Calculated properties

When TaIr [Cmcm] is calculated with HSE06 hybrid DFT, the S-wave velocity of the polycrystalline material is 2.566 km s⁻¹ and the Debye characteristic temperature from elastic data is 336.3 K.
We ran EAM (force field) on TiW2Mo4Al [R3m] (R3m order with 75% unlike pairs) and found that its S-wave velocity of the polycrystalline material is 2.978 km s⁻¹ and its Debye characteristic temperature from elastic data is 391.1 K.
We ran DFT (PBEsol) on Gd2Au2In [P4/mbm] and found that its S-wave velocity of the polycrystalline material is 1.720 km s⁻¹ and its Debye characteristic temperature from elastic data is 201.0 K.
When In4Al2PAs5 [P3m1] is calculated with DFT (PBEsol), the S-wave velocity of the polycrystalline material is 2.481 km s⁻¹ and the Debye characteristic temperature from elastic data is 278.6 K.
When SrAg2SnS3Se [P2] is calculated with SevenNet-0 (machine-learned potential), the S-wave velocity of the polycrystalline material is 1.419 km s⁻¹ and the Debye characteristic temperature from elastic data is 161.1 K.
When LiZrNiIn [P-43m] is calculated with MACE-MPA-0 (machine-learned potential), the S-wave velocity of the polycrystalline material is 2.602 km s⁻¹ and the Debye characteristic temperature from elastic data is 336.7 K.
We ran r2SCAN meta-GGA on Cs2AuSb [Cmcm] and found that its S-wave velocity of the polycrystalline material is 0.911 km s⁻¹ and its Debye characteristic temperature from elastic data is 87.23 K.
We ran DFT (PBEsol) on SrNiH6 [R-3m] and found that its S-wave velocity of the polycrystalline material is 2.697 km s⁻¹ and its Debye characteristic temperature from elastic data is 429.1 K.